Computed values

Within HSE06 hybrid DFT, a pair made of B incorporated on the Si sublattice and C incorporated on the O sublattice in alpha-quartz silica (charge -1, spin 1, about C1 symmetry, nucleus: B with 3 O at 1.47 Å and 1 C at 1.59 Å, part of the defect, 1.59 Å from the atom with the most spin) (remark: in a test radical the isotropic part was over 25% off the all-electron value) is found to have an isotropic component of the boron-11 hyperfine interaction of -19.1 MHz and an A_dip(¹¹B) (A∥ = A_iso + 2A_dip) of 2.14 MHz.

An F atom (bonded to 2 Hf of the surface) of reacted XeF2 (split into Xe (with no bond to the surface) and 2 × F (on Hf)) on amorphous HfO2 bearing 6.7 OH groups per square nanometer (θ = 0.84 nm⁻²) was studied in PBEsol ΔSCF on r2SCAN+rVV10 geometries (remark: its lab check passed, but had no case like this; one small patch, and a learned potential made the glass; other products may be lower), where its F 1s BE (vs. E_vac of the adsorbate-free surface, one-point calibration to experiment) equals 688.93 eV.

the decomposition of adsorbed SiH3N(C(CH3)(NCH3))(CH3) to adsorbed SiH2N(C(CH3)(NCH3))(CH3) and adsorbed H over Ir(111) was studied in harmonic transition-state theory on optB88-vdW//rev-vdW-DF2 (remark: the same calculation in rev-vdW-DF2 missed its lab check on barriers; it probably has a faster way to split; no saddle, as the path falls straight to the products; a reactant or product has no intact minimum; further bonds break past the saddle), where its log10 of the reverse reaction rate per site in s⁻¹ at unit coverages and 300 °C equals 11.3.

The reaction AlCH3(g) → AlCH3* (adsorption of a growth species) on clean AlN(11-20) surface (cell area 1.07 nm²) was studied in RPBE//r2SCAN+rVV10 (remark: not checked against measurements), where its adsorption energy (negative if bound) equals -2.02 eV.

Within HSE06 ΔSCF on r2SCAN geometries, an O atom (neighbours Zn at 1.87 Å (which has 4 O), Zn at 1.92 Å (4 O), Zn at 1.94 Å (4 O), Zn at 2.14 Å (5 O); 2.47 Å from the defect) at interstitial H (charge -1; as H on metal; nearest metals Zn at 1.7 Å, Zn at 1.7 Å, Zn at 2.6 Å, Zn at 2.8 Å and Zn at 3.3 Å) in non-crystalline InGaZnO4 (remark: not checked against measurements; a learned potential made the glass; usually not the lowest form at this charge; includes a lasting rearrangement of the glass; without the cell's charged background, about 0.2 eV higher per unit of positive charge) is found to have a ΔEB(O 1s) with respect to the pristine-film O average of -0.73 eV.

ruthenium interstitial in methylated silica glass (SiCOH) with two methyls per three silicon atoms (charge state 0, averaged over cells) was studied in r2SCAN meta-GGA (remark: the glass is a bond-switching model; a saddle is unconfirmed; an electronic state is unsure), where its QTAIM charge of Ru at the transition state of migration equals 0.42 e, its transition-state total magnetic moment for migration equals 0.5 μ_B, its distance between Ru and the closest neighboring atom in the activated state of migration equals 1.59 Å and its saddle-point strain energy of the amorphous network during migration equals 8.76 eV.

Sn_In-H complex near the a-HfO2/a-In2O3 interface (a-In2O3 side of interface 1, d = 3.0 Å) was studied in HSE06 hybrid DFT (remark: one site in one model; includes a wider rearrangement of the stack; not checked against measurements), where its reaction energy for defect passivation using H2 molecules as source or sink of atoms, Fermi level at the middle of the amorphous In2O3 band gap (exothermic negative) equals -2.26 eV.

Within ωB97M-V/SMD//B3LYP-D4 with no outer waters, the [Fe(C2H4N4)(OH)(H2O)4]²⁺ complex in water (octahedral, sextet, ligand bound by 1 ring N, protonated at ring N; ligand, in any protonation state: 3-amino-1,2,4-triazole) is found to have an IAO partial charge of Fe of 1.89 e, an intrinsic atomic orbital charge on the 3-amino-1,2,4-triazole ligand of 0.24 e, an average net charge per water ligand from IAO population analysis of 0.10 e, a hydroxide ligand IAO charge of -0.55 e, a highest IAO charge on any H atom of 0.445 e and an unpaired spin population on the Fe atom of 4.30.

Within RPBE//PBE0-D3(BJ), the gas-phase reaction SiF3N(CH3)2 → SiF3N(CH2)(CH3) + H (remark: not checked against measurements) is found to have a ΔH_298K of reaction of 364.0 kJ/mol.

The reaction Br* + H* → HBr(g) (recombinative desorption) at two bonded surface atoms (Ge-Br and Sn-H) on Ge(110) with H termination away from the reaction site (1.36 nm² supercell) was studied in transition-state theory on HSE06-D3(BJ)//r2SCAN+rVV10 with a ωB97M-V cluster correction (remark: r2SCAN+rVV10 missed its lab check on barriers; the products lie above the transition state), where its decadic logarithm of the kinetic constant for passing over the barrier, k in s⁻¹, at 300 °C equals -4.2, its decadic logarithm of the kinetic constant for passing over the barrier, k in s⁻¹, at 400 °C equals -1.6 and its decadic logarithm of the kinetic constant for passing over the barrier, k in s⁻¹, at 500 °C equals 0.3.

Within r2SCAN + T-matrix and Boltzmann transport, Ti incorporated on the B sublattice in zinc-blende boron phosphide (1E20 defects/cm3 of charge +1, Ti relaxes away from the ideal site, phonon scattering by carriers not included) (remark: this method missed its lab check on dopants that give free carriers) is found to have a lattice thermal conductivity reduction at 300 K of 69 % and a 300 K thermal resistivity rise due to defects of 4.6 m K/kW.

Within B3LYP-D4/C-PCM, the first transition state in the aqueous cleavage of the Si-Si bond of Si(SiH3)(OH)2-SiH3 (a cluster model of silicon) by OH⁻ (3 further explicit waters, etchant at 1 mol/L, associative path; at this point: Si-O forms) is found to have a length of the Si–Si bond to the leaving group of 2.347 Å, an imaginary frequency magnitude of 43 cm⁻¹, a forming Si–O bond distance of 2.501 Å and an angle of the bond being formed to the leaving-group bond of 77 deg.

Within PBEsol + Landauer transport, Ti at the Σ3 (112)[1-10] symmetric tilt grain boundary (coherent twin) in bcc Mo (substitutional (Mo replaced), solute loading 8.22 atoms per nm²) (remark: the same calculation in r2SCAN missed its lab check on pure metals' clean boundaries; the solute hardly binds there; the solute's site lies off the boundary plane; the solute changed the boundary's structure; may not be converged) is found to have an excess specific resistance relative to the clean boundary of 0.182 fΩ m², an ASR (area-specific resistance) of 0.830 fΩ m², a 1 − T̄ (T̄ = mean electron transmission probability) of 50.7 % and a Landauer–Büttiker conductance per unit area of 0.6110 ×10¹⁵ S/m².

gaseous AlH(OH2) (name: aquahydridoaluminium) was studied in ωB97X-D3(BJ) (remark: a structure keeps a stray imaginary mode), where its Al–H distance (center to ligand) equals 1.669 Å, its r(Al-O) equals 2.152 Å and its hydrogen–aluminum–oxygen angle equals 81 deg.

An In atom (bonded to 5 O; 3.73 Å from the defect) at an O vacancy (charge 0; the missing O was bonded to 2 Ga and 1 Zn; nearest metals Ga at 1.5 Å, Ga at 1.6 Å, Zn at 2.1 Å, Zn at 3.4 Å and Ga at 3.5 Å) in non-crystalline In–Ga–Zn oxide with [In]:[Ga]:[Zn] = 1:2:1 was studied in HSE06 on r2SCAN geometries (remark: such values missed their lab check, which had only other elements; a learned potential made the glass), where its ¹¹⁵In nuclear quadrupole coupling constant (C_Q) equals 246 MHz.

Within B2GP-PLYP-D3(BJ)//ωB97X-D3(BJ), the gas-phase dissociation Se(CF3)Cl → Se(CF3) + Cl (remark: not checked against measurements) is found to have a BDE at 0 K of 2.51 eV.